Calculated properties

Calculations on Ca4CdTe5 (I4/mmm) with HSE06 hybrid DFT yield a computed E_g^dir of 1.465 eV. Calculations on Au1 Cu1 Ga4 (P4/mmm) with DFT (PBEsol) yield a bulk modulus K of 88 GPa. With r2SCAN meta-GGA, we obtain for As3 Be2 P1 Sn2 (C2) (remark: without LO-TO splitting) an ω_max(Γ) of 542 1/cm. Calculations on Cu2 Li1 S1 Se3 V1 (Cm) with DFT-LDA (remark: doubtful) yield a static ε_r of 8. With DFT (PBEsol), we obtain for Al1 Na1 Se2 (I-42d) a CBM effective mass of 0.22 m_e. With SevenNet-0 (machine-learned potential), we obtain for Cd1 O2 Sr2 Te2 Zn1 (Cm) an average volume per atom of 26 A^3/atom. With SevenNet-l3i5+D3(BJ) (machine-learned potential), we obtain for Sn4S6TeSe (P1) a ΔH_f of -0.4 eV atom⁻¹. Calculations on D022 HfAl3 (I4/mmm) with optB88-vdW yield a density of states within about 0.2 eV of the Fermi energy of 0.322 states/eV per atom and a mean Fermi speed of 6.499 10⁵ m/s. With HSE06 hybrid DFT, we obtain for CaPdNiP2 (I-4m2) (+2.4% uniaxial strain along [001]) a density of states within about 0.2 eV of the Fermi energy of 0.328 states/eV per atom, a strain-induced change in total energy of 5.046 meV per atom and a σ (uniaxial, tension positive) of 4.329 GPa. Calculations on As4 O1 S3 (P1) (+3% biaxial strain in the (001) plane, other dimensions held) with N12-SX yield a computed energy gap of 0.9 eV. With DFT (PBEsol), we obtain for Al3 Ga1 In1 Sb5 (Imm2) a computed energy gap of 0.6 eV. Calculations on fluorite-type SnO2 with RPA@r2SCAN yield a ΔH_f of -1.7 eV atom⁻¹. Experimentally, SnO2 (tetragonal, P42/mnm) has a formation enthalpy of -577.63 kJ/mol, or -1.9956 eV/atom (298 K). With HSE06 hybrid DFT, we obtain for ZrRuIrAl (F-43m) a ΔH_f of -1.1 eV atom⁻¹. With r2SCAN+rVV10, we obtain for Ir1 Pd1 Si1 (F-43m) a density of states within about 0.2 eV of the Fermi energy of 0.336 states/eV per atom and a mean Fermi speed of 8.927 10⁵ m/s. Calculations on Be1 Ca3 N2 O1 (P4/mmm) (on the lattice of Sr3BeN2O) with BLYP yield a computed energy gap of 0.8 eV. With r2SCAN+D3(BJ)-ATM, we obtain for Al1 Ca1 Nb1 O6 Sr1 (F-43m) a directionally averaged hole effective mass (harmonic mean) of 1.155 m_e and a Γ-point frequency of the computational cell's topmost phonon branch of 884.5 1/cm. Calculations on Pb1 Si2 Sn3 (Imm2) (+3.6% biaxial strain in the (100) plane) with r2SCAN meta-GGA yield a frequency of the lowest Γ-point optical mode (negative values denote imaginary frequencies) of 34.75 1/cm. With DFT-LDA, we obtain for Ir5 Pt3 (P4/mmm) an average volume per atom of 14 A^3/atom. Calculations on Al3 As1 Ga1 P2 Sb1 (Amm2) with DFT (PBEsol) yield an average volume per atom of 23 A^3/atom. With PET-OMat-S (machine-learned potential), we obtain for Al1 Mn1 Ni1 W1 (F-43m) (+3% shear strain between [001] and [110]) a strain-induced change in total energy of 3.746 meV per atom and a τ of 3.112 GPa. Calculations on Ca2 Cu1 O3 (Immm) (on the lattice of Sr2CuO3) with DFT (PBEsol) yield a density of states within about 0.2 eV of the Fermi energy of 0.129 states/eV per atom. Calculations on Al5 Ta3 (Cmmm) with r2SCAN meta-GGA yield an average volume per atom of 16 A^3/atom. With HSE06 hybrid DFT, we obtain for C1 Hf1 In1 Sc2 (P4/mmm) (+0.5% uniaxial strain along [110]) (remark: without LO-TO splitting) an ω_max(Γ) of 551 1/cm. With HSE06 hybrid DFT, we obtain for In2Al2PAs3 (Cm) a computed energy gap of 1.7 eV.